DFT results

r²SCAN+rVV10 run on cubic ThN (100) on a tetragonal AgAlTe2 (110) substrate (remark: this method failed a lab check: work of separation) finished: work of separation = 1.23 J/m2
DFT (r2SCAN) run on S_Si substitutional impurity at the PtSi(110)∥Si(111) interface, 0.65×10¹⁴ per cm² (remark: another sort of site lies lower; an idealized interface; this method failed its lab check) finished: segregation energy from bulk Si = -2.05 eV, E_seg (relative to bulk PtSi) = -2.47 eV, electron barrier change due to interface doping, ΦBn(doped) − ΦBn(clean) = -0.06 eV
r²SCAN+rVV10 run on P63/mmc Co(10-10) on I4/mmm K2HgO2(001) finished: minimum distance across the interface d_min = 1.85 Å, interfacial dipole = 2.57 eV
r²SCAN+rVV10 run on Cmcm InVO4(010) on F-43m BP(111)B finished: work of separation = 1.37 J/m2, minimum distance across the interface d_min = 1.61 Å, interfacial dipole = 0.59 eV
DFT (r2SCAN) run on Tl3Y/a-SiO2 gate stack (remark: a learned potential made the glass) finished: EWF = 3.739 eV, electrode work function (WF) after interface cleavage = 3.587 eV, work of adhesion Wad for rigid separation = 0.504 J/m2
r²SCAN+rVV10 run on P63/mmc Cr2AlC(0001) on P-4m2 InGaP2(100) [zincblende (110)] (remark: this method failed a lab check: work of separation) finished: work of separation = 3.17 J/m2
DFT (r2SCAN) run on V contact to H-terminated diamond (110) finished: interface energy E_int = 1.73 J/m2
r²SCAN+rVV10 run on cubic SrTl (111) on a trigonal Ge2As2Te5 (0001) substrate finished: minimum distance across the interface d_min = 2.97 Å, interfacial dipole = -1.15 eV